First-principles data

monoclinic PdRh2PtAg2 (space group C2/m) | DFT-PBEsol | longitudinal speed of sound in a polycrystal: 4.745 km/s | transverse speed of sound in a polycrystal: 2.354 km/s | elastic Debye temperature: 319.7 K
orthorhombic InGaAl6P4As4 (space group Imm2) | GFN1-xTB (tight binding) | longitudinal speed of sound in a polycrystal: 5.371 km/s | transverse speed of sound in a polycrystal: 2.872 km/s | elastic Debye temperature: 340.1 K
monoclinic Mn2Pd6Ag (space group C2/m) | DFT-PBEsol (remark: not the ground state) | longitudinal speed of sound in a polycrystal: 4.801 km/s | transverse speed of sound in a polycrystal: 2.348 km/s | elastic Debye temperature: 320.8 K
monoclinic HfTaNbWC4 (space group Cm) | DFT-PBEsol | longitudinal speed of sound in a polycrystal: 6.948 km/s | transverse speed of sound in a polycrystal: 4.154 km/s | elastic Debye temperature: 615.0 K